Computed values

single V atom on free-standing monolayer 1H-WSe2 with one Se of the top layer substituted by O | r2SCAN+rVV10 (remark: not checked against measurements; the path crosses beside the opening; assumes that the spin changes freely; a lower state that displaces an atom of the sheet isn't counted) | through-sheet diffusion barrier from the deepest site 1.98 eV
single Y atom on bicrystalline freestanding monolayer h-BN, 21.8° tilt boundary, 5-7 ring structure with N-N bonds | RPBE on r2SCAN+rVV10 geometries (remark: not checked against measurements; the highest hop lies on one face, not in the crossing) | through-sheet diffusion barrier from the deepest site 3.94 eV
one Zr atom on a perfect InSe monolayer without a substrate | r2SCAN+rVV10 (remark: not checked against measurements; may not be converged; the highest hop lies on one face, not in the crossing; a lower state that displaces an atom of the sheet isn't counted) | through-sheet diffusion barrier from the deepest site 1.68 eV
one Sr atom on a free-standing 1H-MoSe2 sheet with an isolated Mo vacancy | HSE06+rVV10 on r2SCAN+rVV10 geometries (remark: not checked against measurements; leaving the opening costs more) | through-sheet diffusion barrier from the deepest site 1.72 eV